DFT results

compound	method	density of states within about 0.2 eV of the Fermi level [states/eV per atom]
L12 PtAu₃	DFT (LDA)	0.472